{"formula": "CaCuF6", "sg": "C2/m", "xc": "DFT-r2SCAN", "dNN(Cu–F) [Å]": 1.74, "dNN(Ca–F) [Å]": 2.38}